Compound & Symmetry & Theory & Remark & Formation energy from the elements [eV atom⁻¹] & measured \\
\hline
HfTiC2 & Pmmn & hybrid DFT (HSE06) & doubtful: it includes the strain energy of another functional's geometry & -0.98 & - \\
La3Ni2N3P2 & I4/mmm, no. 139 & SevenNet-0 (machine-learned potential) & - & -1.12 & - \\
CuRuBr6 & C2/m, no. 12 & mBEEF & doubtful: it includes the strain energy of another functional's geometry & -0.39 & - \\
Cu4In3Bi & Pmm2, no. 25 & DFT (r2SCAN) & - & 0.03 & - \\
In2Ga2Al2N3AsP2 & P1 & DFT (r2SCAN) & - & -0.39 & - \\
ordered Cs0.25Li0.75Ta0.5Nb0.5S3 & C2/m, no. 12 & DFT-PBEsol & - & -0.99 & - \\
Sn3WSe8 & P-3m1, no. 164 & r2SCAN+rVV10 & - & -0.37 & - \\
AgCuO2 & P21/c, no. 14 & PBEsol+D3 & doubtful: it includes the strain energy of another functional's geometry & -0.45 & - \\
CoNi3 & R-3m, no. 166 & MACE-MPA-0 (machine-learned potential) & - & 0.00 & - \\
Zr2AlSi2 & C2/c, no. 15 & DFT-PBEsol & - & -0.81 & - \\
Cs2MgCrH6 & P-3m1, no. 164 & DFT-PBEsol & - & -0.20 & - \\
ordered ZnZr0.5Ti1.5O5 & Cm, no. 8 & hybrid DFT (HSE06) & - & -2.83 & - \\
Ba2IrGaN & P4/mmm, no. 123 & hybrid DFT (HSE06) & - & -0.41 & - \\
ordered MoSe1.5Te0.25S0.25 & P1, no. 1 & r2SCAN+D3(BJ) & - & -0.61 & - \\
Pd3Au3InSb & Pm, no. 6 & hybrid DFT (HSE06) & - & -0.36 & - \\
ordered Cd0.8Zn0.2Se0.2Te0.8 & R3m, no. 160 & DFT-PBEsol & - & -0.40 & - \\
K3LaF6 & C2/m & SevenNet-l3i5 (machine-learned potential) & - & -3.36 & - \\
FeCu4Se4 & I-42m, no. 121 & rMS-RPBEl & doubtful: it includes the strain energy of another functional's geometry & -0.10 & - \\
TaRuCu4 & F-43m, no. 216 & DFT (r2SCAN) & - & -0.03 & - \\
ordered Mg0.75Zn0.125Cd0.125Pt & Cmmm, no. 65 & DFT-PBEsol & - & -0.73 & - \\
silver indium telluride & Pna21, no. 33 & r2SCAN+D3(BJ)-ATM & - & -0.34 & AgInTe2 (I-42d): formation enthalpy = -123 kJ/mol, or -0.3187 eV/atom \\
Ta3Nb2Se4 & Cm, no. 8 & DFT (r2SCAN) & - & -0.63 & - \\
V2AuS4 & Imm2, no. 44 & r2SCAN+rVV10 & - & -0.94 & - \\
Zr3VCo2 & Fmm2, no. 42 & PET-OMat-S (machine-learned potential) & - & -0.14 & - \\
ZrPt6Ag & P4/mmm & WC & doubtful: it includes the strain energy of another functional's geometry & -0.56 & - \\
YI3 & R-3 & SCAN+rVV10 & - & -1.87 & formation enthalpy = -618.2 kJ/mol (298 K) \\
Cd6S5O & R3, no. 146 & DFT (r2SCAN) & - & -0.84 & - \\
Ba8Sr6Ir & R-3, no. 148 & DFT (r2SCAN) & - & -0.07 & - \\
Mg2LaInSi & I4mm, no. 107 & mBEEF & doubtful: it includes the strain energy of another functional's geometry & -0.42 & - \\
V5Si & Cmmm, no. 65 & r2SCAN+D3(BJ) & - & -0.30 & - \\
ZrV3Mo2N6 & P3m1, no. 156 & revTPSS & doubtful: it includes the strain energy of another functional's geometry & -0.88 & - \\
Ta2Nb5Co6 & R-3m, no. 166 & DFT (r2SCAN) & - & -0.11 & - \\